DFT results

Ti2GaSn in I-4m2 | HSE (remark: without LO-TO splitting) | highest Γ-point phonon frequency: 305 1/cm
B19 MoPt, +3.6% shear strain between [010] and [001] | GGA-PBEsol (remark: without LO-TO splitting) | highest Γ-point phonon frequency: 229 1/cm
La2PtPdP2 in P-6m2, +2% biaxial strain in the (0001) plane, other dimensions held | HSE (remark: without LO-TO splitting) | highest Γ-point phonon frequency: 244 1/cm
In2SnBi2 in C2/m, -1% biaxial strain in the (100) plane | r²SCAN (remark: without LO-TO splitting) | highest Γ-point phonon frequency: 116 1/cm